crystal & symmetry & lab value & functional & remark & result \\
\hline
orthorhombic HgCl2 & Pnma & formation enthalpy = -55 kcal/mol (HgCl2 type, 298 K) & r²SCAN+rVV10, corrected for spin-orbit coupling & - & E_f -0.84 eV atom⁻¹ \\
Y2Fe14B & P42/mnm & saturation moment per atom = 1.79 μB (tetragonal R2Fe14B, 77 K) & LDA & in its own antiferromagnetic order & net magnetization 0.00 μB per atom \\